Calculated properties

HSE06 on r²SCAN geometries run on amorphous InGaZnO4 cooled from the melt at 3 K/ps, In atom (neighbours O at 2.07, 2.16, 2.20 and 2.59 Å; nearest metal Zn at 3.30 Å; 2.13 Å from the defect) with the most spin in its sphere at an O vacancy holding two H (charge +1; as H2; the missing O was bonded to 1 In, 1 Ga and 1 Zn; nearest metals In at 2.1 Å, Zn at 2.4 Å, Zn at 2.9 Å, Ga at 3.0 Å and Ga at 3.2 Å) (remark: not checked against measurements; a learned potential made the glass; it may ionize in a larger cell; this method's Ga and In couplings were 30 to 70% too small in two measured radicals; the isotropic part lacks core polarization; this form is never the stable one in HSE06) finished: ¹¹⁵In isotropic hyperfine coupling constant = 6934 MHz, ¹¹⁵In hyperfine coupling tensor principal component (smallest in magnitude) = 6850 MHz, principal ¹¹⁵In hyperfine coupling constant of intermediate magnitude = 6851 MHz, largest-magnitude principal value of the ¹¹⁵In hyperfine tensor = 7101 MHz